| formula | case | theory | remark | quadrupole coupling C_Q of ⁷¹Ga [MHz] |
|---|---|---|---|---|
| amorphous InGaZnO<sub>4</sub> quenched at 270 K/ps | Ga atom (bonded to 4 O at 1.83 to 1.88 Å), no defects, quench #7 | HSE06 on r2SCAN geometries | such values missed their lab check; a learned potential made the glass | 15.2 |